Computed values

## gas-phase dissociative ionization e⁻ + Te(OH)(OiPr) → Te(OH)⁺ + OiPr + 2 e⁻
PBE0-D3(BJ)//ωB97X-D3(BJ) results
remark: not checked against measurements
thermodynamic threshold (T = 0 K): 10.89 eV

## the gas-phase dissociative electron attachment e⁻ + IrF3Cl → IrF3 + Cl⁻
r2SCAN-D4//ωB97X-D3(BJ) results
remark: not checked against measurements
thermodynamic threshold (T = 0 K): -0.22 eV

## the gas-phase dissociative ionization e⁻ + TiCpBr → TiBr⁺ + Cp + 2 e⁻
CCSD(T)//ωB97X-D3(BJ) results
remark: not checked against measurements
thermodynamic threshold (T = 0 K): 11.90 eV

## electron-attachment-induced fragmentation of vapor-phase GeOI into GeO⁻ and neutral I
ωB97M-V//ωB97X-D3(BJ) results
remark: not checked against measurements
thermodynamic threshold (T = 0 K): -0.01 eV